Computed values

1. diamond-cubic germanium, substitutional cadmium dopant, at the measured lattice, charge -1, spin 1/2, about Cs symmetry, nucleus: Ge with 4 Ge at 2.43 to 2.46 Å, 6.28 Å from the atom with the most spin: DFT-HSE06 (remark: probably depends on the cell's size; sensitive to the k-mesh; the isotropic part lacks core polarization) germanium-73 hyperfine tensor eigenvalue closest to zero -0.78 MHz, ⁷³Ge A-tensor principal component (second largest in magnitude) -0.82 MHz, largest-magnitude principal value of the ⁷³Ge hyperfine tensor -3.83 MHz
2. gas-phase reaction Hf(CH3O)(MeCp)2(CH3) + Si(O)(OSiH3)2 → Hf(OSi(OSiH3)2(cyclo[C(CH3)CHCHCHCH]))(CH3O)(MeCp)(CH3), second reactant: a molecular model of a silanone, which is an Si=O; surface modeled: silica: ωB97X-D3(BJ) first reactant's reacting Hf–C bond length 2.50 Å, Mayer's bond order for the reacting hafnium-carbon bond in the first-listed reactant 1.63, Hirshfeld atomic charge on hafnium in reactant 1 0.56 e
3. m-zirconium(IV) oxide, gold atom occupying a zirconium lattice site, charge -2, spin 1/2, about C1 symmetry, nucleus: Zr with 7 O at 2.00 to 2.28 Å, 3.67 Å from the atom with the most spin: DD-PBE0 on HSE06 geometries (remark: hardly checked against measurements for such a metal; the isotropic part is numerically unsure by about 3 MHz; the isotropic part lacks core polarization) isotropic hyperfine parameter a for zirconium-91 -6.18 MHz
4. a-InGaZnO (In:Ga:Zn = 1:1:4), H atom (of a hydroxyl; nearest O at 0.968 and 2.73 Å; its O has Zn at 2.05 Å (which has 4 O), Zn at 2.08 Å (4 O), In at 2.48 Å (5 O)) at an O vacancy holding two H (charge +2; as one H on metal and a hydroxyl; the missing O was bonded to 1 In, 1 Ga and 2 Zn; nearest metals Ga at 1.9 Å, Zn at 2.0 Å, In at 2.6 Å, Ga at 3.3 Å and Zn at 3.5 Å): LAK on r2SCAN geometries (remark: such values missed their lab check, which had only other elements; a learned potential made the glass; the structure isn't a minimum in HSE06) NQCC C_Q for ²H 0.301 MHz, EFG asymmetry parameter η 0.05
5. bare Ni(111), ordered monolayer of C6H6O (R-OH → RO* + ½ H2, R = phenyl), 3.21 molecules per nm², 1 per cell: BEEF-vdW on rev-vdW-DF2 geometries (remark: not checked against measurements) SAM formation energy per molecule vs the unfunctionalized surface and gas-phase precursor (negative if exothermic) 0.03 eV, work function of the unfunctionalized surface 5.28 eV
6. amorphous indium gallium oxide with an atomic In:Ga ratio of 2:1, O atom (bonded to 4 In; 2.77 Å from the defect) at interstitial H (charge -1; as H on metal; nearest metals In at 1.8 Å, In at 1.8 Å, Ga at 3.0 Å, Ga at 3.1 Å and In at 3.3 Å): DFT-r2SCAN (remark: not checked against measurements; a learned potential made the glass; usually not the lowest form at this charge; without the cell's charged background, about 0.2 eV higher per unit of positive charge; with the core hole its sign may differ) initial-state chemical shift of the O 1s binding energy from its mean in the defect-free film -0.37 eV, initial-state O 1s core-level binding energy shift relative to the same atom in the defect-free structure -0.01 eV
7. MgZnO<sub>2</sub>:W (space group Pmc2₁) with W substituting 6.25% of Zn, [W_Zn] = 1.3×10²¹ cm⁻³, ordered alloy, periodic array of neutral dopants, at the undoped r2SCAN lattice, site symmetry 1, no spin-orbit coupling: LAK on r2SCAN geometries (remark: not checked against measurements; another form is close in energy, and other methods may prefer it) computed centroid of the second-lowest majority-spin impurity band in the band gap, measured from the valence band maximum 2.38 eV, computed bottom of the second-lowest in-gap impurity band in the majority-spin channel, referenced to the valence band maximum 2.37 eV, computed E<sub>top</sub> − E<sub>VBM</sub> of the second-lowest majority-spin impurity band in the gap 2.40 eV, filling fraction of the second-lowest in-gap impurity band in the majority-spin channel 100 %, W weight of the second-lowest majority-spin in-gap impurity band 66 %, contribution of the neighbors of W to the second-lowest majority-spin impurity band in the gap 16 %
8. third transition state in the aqueous cleavage of the Si-O bond of SiF-O at a corner of the cube Si8O12, whose other corners bear H (a cluster model of SiO2) by HF, 3 further explicit waters, etchant at 1 mol/L, associative path; at this point: Si-O breaks: B3LYP-D4/C-PCM Si-O bond distance (bond to the leaving group) 2.107 Å, absolute value of the imaginary frequency 65 cm-1
9. substitutional nitrogen (N_O) with additional fluorine near the a-HfO<sub>2</sub>/a-In<sub>2</sub>O<sub>3</sub> heterointerface, 2.3 Å into the amorphous In2O3 from interface 1: HISS (remark: one site in one model; includes a wider rearrangement of the stack; an unsure charge correction; the same calculation in HSE06 missed its lab check) (+6/+4) charge transition level above the VBM of amorphous In<sub>2</sub>O<sub>3</sub> 1.45 eV
10. polar Pca2₁ HfO<sub>2</sub> containing Be on 3.12% of cation sites together with compensating O-site vacancies on 1.56% of O sites, (111) film at -2% biaxial strain, one quasi-random Hf31BeO63 cell: r2SCAN+rVV10 (remark: not checked against measurements) computed band-gap energy (counting any defect levels) 4.16 eV
11. Br/Si(100) at a coverage of 3.4 nm⁻² (substrate initially bare with p(2×2) buckled dimers), recoil ejection of SiBr from the surface, kick along the outward normal to the group SiBr as a whole, which has 3 Si-Si bonds to the surface and whose Si lies 2.08 Å below the highest atom, 1.18 nm² cell at 0 K, one trajectory after a recoil of 17.28 eV: r2SCAN molecular dynamics restoring force on the SiBr group at t = 77.08 fs 0.91 eV/Å, restoring force on the SiBr group at t = 90.42 fs 0.38 eV/Å, restoring force on the SiBr group at t = 103.6 fs 0.15 eV/Å
12. a-Al<sub>2</sub>O<sub>3</sub> functionalized with OH at 7.2 groups/nm², Zr atom (in C8H25N4Zr; bonded to 4 N, and to 2 O of the surface) of reacted Zr(NMe2)4 (turned into C8H25N4Zr (with H from the slab, on O)), coverage 0.45 per nm²: PBEsol ΔSCF on r2SCAN+rVV10 geometries (remark: not checked against measurements; one small patch, and a learned potential made the glass; the surface is metastable, as it has a lower form; other products may be lower; less sure for a transition metal in a compound) Zr 3d5/2 chemical shift relative to Zr bonded to 4 N in gaseous Zr(N(CH3)2)4 0.10 eV
13. elementary step HCN* + * → CN* + H* on Pt(111): rev-vdW-DF2 (remark: not checked against measurements) reaction energy with each species adsorbed separately 0.10 eV
14. elemental tantalum (Ta) [Im-3m, no. 229], iron diffusion by exchange with a vacancy, on Ta's site, paired with a vacancy of Ta: RPBE on r2SCAN geometries magnetic moment of the iron atom in the minimum-energy configuration 0 μB
15. reaction SiH<sub>2</sub>(SiH<sub>3</sub>)-SiH<sub>3</sub> + HF<sub>2</sub>⁻ (Si-Si cleavage, aqueous, Si cluster model), no further explicit waters, etchant at 1 mol/L, associative path: ωB97M-V/C-PCM//B3LYP-D4 (remark: this method missed its lab check; with so few waters the barrier may be far off) Gibbs free energy barrier at 25 °C (largest rise from the reactants or any preceding minimum) 75.1 kJ/mol, base-10 logarithm of the per-bond Eyring rate in s⁻¹ at 25 °C and an etchant concentration of 1 mol L⁻¹ -0.4
16. bare a-HfO<sub>2</sub> surface, O atom (in CH3O; bonded to C, and to Hf of the surface) of reacted MeOH (split into CH3O (on Hf) and H (on O)), coverage 0.84 per nm²: HSE06 ΔSCF on r2SCAN+rVV10 geometries (remark: its lab check passed, but had no case like this; one small patch, and a learned potential made the glass; other products may be lower) BE(O 1s) relative to E<sub>vac</sub> of the surface prior to adsorption (single-line experimental calibration) 535.96 eV, O 1s binding energy shift relative to the substrate peak 0.34 eV
17. amorphous indium zinc oxide with an atomic In:Zn ratio of 1:3, In atom (bonded to 5 O; 2.95 Å from the defect) at an O vacancy holding two H (charge +2; as one H on metal and a hydroxyl; the missing O was bonded to 3 In and 1 Zn; nearest metals Zn at 1.7 Å, In at 2.0 Å, In at 2.6 Å, In at 3.0 Å and In at 3.6 Å): DFT-r2SCAN (remark: not checked against measurements; a learned potential made the glass; without the cell's charged background, about 0.2 eV higher per unit of positive charge; with the core hole its sign may differ) initial-state chemical shift of the In 1s binding energy from its mean in the defect-free film 0.66 eV, initial-state In 1s core-level binding energy shift relative to the same atom in the defect-free structure 0.59 eV
18. the gas-phase protolysis RuF5 + CH3CH(CH3)OH → Ru(CH3CH(CH3)O)F4 + HF: ωB97M-V//ωB97X-D3(BJ) (remark: this method missed its lab check on activation energies; the saddle lies below the separated products) quartet-path enthalpy barrier at 298 K measured from the separated reactants -95.2 kJ/mol
19. AlN(0001) with a 3:4 F:top-layer Al ratio, after substitution of 6.0 N nm⁻² by 3 F apiece, reaction N(surface) + 3 HF(g) → 3 F(surface) + NH3(g), 1.00 nm² cell: rev-vdW-DF2//r2SCAN+rVV10 (remark: not checked against measurements; a rebuilt layer, which a real surface needn't reach; the polar slab has an unscreened field) mean differential reaction energy over the range from zero to this coverage -3.88 eV, interval-averaged reaction energy (coverage from 4.0/nm² to the current coverage) -3.50 eV
20. Mg-doped rock-salt CaO (4 Mg replacing Ca in 16 formula units), one quasi-random cell, stress-free, space group Cm: r2SCAN+rVV10 (remark: not checked against measurements) mean Ca–X distance (X = bonded atom) 2.351 Å, min. Ca bond length 2.294 Å, ECN of Ca 5.9, max. Ca displacement from ideal site 0.07 Å, mean Mg–X distance (X = bonded atom) 2.221 Å, min. Mg bond length 2.154 Å
21. the reaction SiH4* → SiH3* + H* on Si-terminated NbSi2(10-12) precovered with 16.3 F per nm², 1.53 nm² cell: optB88-vdW//rev-vdW-DF2 (remark: the same calculation in rev-vdW-DF2 missed its lab check on clean surfaces' barriers; the surface itself rearranges; it may split as it lands; the layer has a lower arrangement that the search missed; the layer rearranges into a higher form than its reference, and a lower one may exist; may include a further rebuilding of the surface) activation energy from the adsorbed reactant 1.68 eV
22. clean Al(111), ordered monolayer of the phosphonic acid C10H6F17O3P (R-PO(OH)2 → RPO3H* + ½ H2, R = 1H,1H,2H,2H-perfluorodecyl), 2.9 molecules per nm², 1 per cell: BEEF-vdW on rev-vdW-DF2 geometries (remark: not checked against measurements) work function of the unfunctionalized surface 4.26 eV
23. hafnium zirconate (HfZrO<sub>4</sub>) [Pc, no. 7], aluminum-silicon pair (Al<sub>Zr</sub>–Si<sub>Hf</sub>), polar orthorhombic phase, Hf and Zr in alternate (001) planes, charge 0, spin 1/2, about C1 symmetry, nucleus: Hf with 7 O at 2.09 to 2.25 Å, 3.66 Å from the atom with the most spin: PBEsol on HSE06 geometries (remark: a lower, rearranged state exists) net unpaired spin inside the atomic Voronoi polyhedron -0.001 electrons
24. the gas-phase dissociative electron attachment e⁻ + TeMe(OSiMe3) → Te(OSiMe3) + CH3⁻: CCSD(T)//ωB97X-D3(BJ) (remark: not checked against measurements) thermochemical threshold at 0 K 2.18 eV
25. titanium monosilicide (TiSi) [Pnma, no. 62], interstitial silver atom: PBEsol on r2SCAN geometries (remark: not checked against measurements; it pushes an atom of Si off its site) E<sub>sol</sub>(Ag) vs. bulk Ag 4.99 eV
26. a free-standing (001) film of 6 cation layers cut from polar orthorhombic (Pca21) HfO2, polar axis c, 1×2 cell, with 2 × (OH⁻ added on the positive face and H⁺ added on the negative face), doped with 1 La for Hf and 1 F for O per 52 Å² cell, dopants in the middle layers: r2SCAN+rVV10 (remark: not checked against measurements) average bond-vector distortion on doping, cation layer 1 counted from the P⁺ face 0.01 Å, average bond-vector distortion on doping, cation layer 2 counted from the P⁺ face 0.02 Å, average bond-vector distortion on doping, cation layer 3 counted from the P⁺ face 0.06 Å, average bond-vector distortion on doping, cation layer 4 counted from the P⁺ face 0.26 Å, average bond-vector distortion on doping, cation layer 5 counted from the P⁺ face 0.53 Å, average bond-vector distortion on doping, cation layer 6 counted from the P⁺ face 0.59 Å
27. reaction [Y(H<sub>2</sub>O)<sub>8</sub>]³⁺ + C<sub>2</sub>H<sub>6</sub>O<sub>7</sub>P<sub>2</sub>²⁻ ⇌ [Y(C<sub>2</sub>H<sub>6</sub>O<sub>7</sub>P<sub>2</sub>)(H<sub>2</sub>O)<sub>7</sub>]⁺ + H<sub>2</sub>O in aqueous solution, ligand, in any protonation state: 1-hydroxyethane-1,1-diphosphonate: r2SCAN-D4/SMD//B3LYP-D4 with no outer waters (remark: the same calculation in ωB97M-V/SMD missed its lab check; the method's mean absolute error on like measurements is 10.1 log units) binding constant expressed as log10 K at 25 °C 15.2
28. polar orthorhombic (space group No. 29) HfO<sub>2</sub> co-substituted with Al (6.25% of cation sites) and Gd (6.25% of cation sites) plus compensating O-site vacancies (3.12% of O sites), stress-free, one quasi-random Hf28Al2Gd2O62 cell: r2SCAN+rVV10 (remark: not checked against measurements; the polar phase is strongly distorted) unit-cell parameter a 5.196 Å, unit-cell parameter b 5.057 Å, unit-cell dimension along the c axis 5.057 Å
29. Si–N bond cleavage in Si(NHSiH<sub>3</sub>)<sub>2</sub>(NH<sub>2</sub>)-NH<sub>2</sub> (a silicon nitride cluster model) by HF<sub>2</sub>⁻ with NH<sub>4</sub>⁺ in aqueous solution, 3 further explicit waters, etchant at 1 mol/L, its parts already together, associative path: ωB97M-V/SMD//B3LYP-D4 (remark: this method missed its lab check) ΔG of the reactant complex vs. separated reactants (25 °C) 15.6 kJ/mol, free energy of the Si–F bond-forming transition state TS1 relative to the isolated reactants at 25 °C 22.8 kJ/mol, relative Gibbs energy of the intermediate adduct (25 °C, separated reactants taken as zero) -33.9 kJ/mol, Gibbs energy at 25 °C of the second transition state, where the silicon–nitrogen bond breaks, referenced to infinitely separated reactants -13.0 kJ/mol, ΔG(separated reactants → product complex) at 25 °C -74.5 kJ/mol
30. amorphous gallium zinc oxide with an atomic Ga:Zn ratio of 1:1, O atom (neighbours Ga at 1.81 Å (which has 4 O), Zn at 1.92 Å (4 O), Ga at 1.95 Å (5 O)), defect-free, quenched sample 4, 1 eV broadening, energy scale calibrated to ZnO's measured peak: r2SCAN with a full core hole (remark: not checked against measurements; a learned potential made the glass) O K-edge XAS peak cross-section (1st of 5 peaks) 1.02 Mb, oxygen K-edge photoabsorption cross section at peak 2 of 5 0.91 Mb, σ<sub>abs</sub> at the 3rd of 5 O K-edge peaks 0.84 Mb, O K-edge NEXAFS peak height (absolute cross section, 4th of 5 peaks) 0.39 Mb, O K-edge NEXAFS peak height (absolute cross section, 5th of 5 peaks) 0.41 Mb
31. monoclinic P21/c Hf<sub>0.5</sub>Zr<sub>0.5</sub>O<sub>2</sub> with 3.12% Mg substitution on the cation sublattice and, on the O sublattice, 1.56% charge-compensating plus 1.56% uncompensated vacancies, stress-free, one quasi-random Zr16Hf15MgO62 cell: DFT (LDA) (remark: not checked against measurements) computed band-gap energy (counting any defect levels) 1.65 eV
32. surface reaction Ru(CH<sub>3</sub>C(O)CHC(CH<sub>2</sub>)O)(acac)2(ad) → Ru(acac)2(ad) + CH<sub>3</sub>C(O)CHC(CH<sub>2</sub>)O(ad) on Ru (10-11), acac: acetylacetonate: rev-vdW-DF2 ruthenium-oxygen distance in the activated complex (bond being broken) 2.45 Å, TS imaginary mode frequency with a frozen slab (absolute value) 47 cm-1, net adsorbate charge at the transition state from Bader analysis -1.82 e, change in forward activation energy on including zero-point energy -0.05 eV